Formula, Symmetry, Theory, Remark, Alloy formation enthalpy from the Fm-3m parent compounds Rb2LiCdF6 and Cs2LiCdF6 [meV atom⁻¹]
CsRbLiCdF6, F-43m, SevenNet-0 (machine-learned potential), doubtful: the cell and its end members may not have kept one structure, 3.562